DFT results

- tetragonal NbNi2Zn3 [P4/mmm]: r²SCAN formation energy -0.19 eV/atom